Simulation summary

r2SCAN+rVV10 predicts that cubic Ca<sub>6</sub>ClNPb<sub>2</sub> [Fm-3m] has an EFG tensor eigenvalue V<sub>zz</sub> for Cl of 0.00 ×10²¹ V/m².
r2SCAN gives orthorhombic Mo<sub>2</sub>BC (molybdenum boron carbide) [Cmcm] an average atomic basin volume of molybdenum from Bader analysis of 11.8 Å3, an average atomic basin volume of boron from Bader analysis of 8.1 Å3 and an average atomic basin volume of carbon from Bader analysis of 9.6 Å3.
r2SCAN gives CaFe6Ge6 [Immm] an EFG tensor eigenvalue V<sub>zz</sub> for Ca of -0.44 ×10²¹ V/m², an EFG asymmetry parameter η at the Ca site of 0.67, a magnitude of the Ca quadrupole coupling constant of 0.432 MHz and a highest nuclear quadrupole resonance frequency of calcium of 0.088 MHz.
r2SCAN gives orthorhombic Y<sub>2</sub>WO<sub>6</sub> (yttrium oxytungstate) [P2<sub>1</sub>2<sub>1</sub>2<sub>1</sub>] a crystal density of 6.51 g/cm^3. Experiment gives Y2WO6 (P21/m) a density of 6630 kg/m³.